Calculated properties

hexagonal ZrFeSb(11-20) surface (P63mc), 8.6 Å film | r²SCAN | magnetic moment 0.60 μB/atom
tetragonal CoPdNi2(100) surface (I-4m2), 3.6 Å film | r²SCAN | magnetic moment 0.99 μB/atom